First-principles data

[HSE06] tetragonal AgCuCdSnS₄ (I4̄): formation energy from the elements = -0.49 eV per atom
[HSE06] monoclinic ordered HgS₀.₅Se₀.₂₅Te₀.₂₅ (Cm): formation energy from the elements = -0.24 eV per atom
[PET-OMAD-S (machine-learned potential)] tetragonal GaN (gallium nitride) (P4₂/mnm): formation energy from the elements = -0.55 eV per atom [experimental value: GaN (P63mc): formation enthalpy = -160 kJ/mol]
[PBEsol] tetragonal MgHf₂Ti (P4/mmm): formation energy from the elements = 0.04 eV per atom
[HSE06] hexagonal NaZnP (P6₃/mmc) (remark: doubtful: it includes the strain energy of another functional's geometry): formation energy from the elements = -0.48 eV per atom
[PET-OMat-S (machine-learned potential)] chalcopyrite zinc germanium arsenide: formation energy from the elements = -0.15 eV per atom [experimental value: formation enthalpy = -73.2 kJ/mol]
[SevenNet-l3i5+D3(BJ) (machine-learned potential)] orthorhombic LiGaSeS (I2₁2₁2₁): formation energy from the elements = -1.02 eV per atom
[SCAN+rVV10] In4SbP3 (Pm-3m): formation energy from the elements = 0.03 eV per atom